DFT results

When the (100) surface plane of HfZrSn$_{2}$S$_{8}$ (space group I$\bar{4}$m2) (thickness t = 12.5 Å) is calculated with HSE06, the calculated lowest direct bandgap is 1.456 eV.

We ran SG4 on the (001) surface plane of Y$_{2}$Se$_{3}$ (space group Fddd) (thickness t = 18.1 Å) and found that its calculated lowest direct bandgap is 1.528 eV.

We ran HSE06 on the (100) surface plane of MgZn$_{2}$WN$_{4}$ (space group I$\bar{4}$2m) (thickness t = 9.4 Å) and found that its calculated lowest direct bandgap is 1.290 eV.

We ran HISS+SOC on Mg$_{2}$CdHgSe$_{4}$ (space group Cm) and found that its calculated lowest direct bandgap is 2.119 eV.

When Tl$_{2}$ZnF$_{4}$ (space group I4/mmm) is calculated with HSE06, the calculated lowest direct bandgap is 4.915 eV.

When a sheet of HfP2O6F2 (space group P-3m1) (3 layers) is calculated with rVV10, the calculated lowest direct bandgap is 4.738 eV.

When the (11$\bar{2}$0) surface plane of Na$_{2}$CdSTe (space group P3m1) (thickness t = 9.1 Å) is calculated with N12-SX, the calculated lowest direct bandgap is 2.673 eV.

We ran HSE06 on the (11$\bar{2}$0) surface plane of SnGe$_{4}$S$_{2}$Se$_{3}$ (space group R3m) (thickness t = 3.9 Å) and found that its calculated lowest direct bandgap is 1.642 eV.

When In$_{6}$TeS$_{2}$Se$_{3}$ (space group Cm) is calculated with r2SCAN+D3(BJ), the calculated lowest direct bandgap is 0.929 eV.

We ran PBEsol on the (110) surface plane of Ga$_{2}$PBi (space group I$\bar{4}$2d) (thickness t = 8.3 Å) and found that its calculated lowest direct bandgap is 1.002 eV.

We ran PBEsol on the (10$\bar{1}$0) surface plane of BaTiV$_{2}$O$_{8}$ (space group P$\bar{3}$m1) (thickness t = 9.5 Å) and found that its calculated lowest direct bandgap is 2.359 eV.

We ran HISS+SOC on Cs$_{2}$Y$_{2}$S$_{3}$Te (space group P3m1) and found that its calculated lowest direct bandgap is 2.511 eV.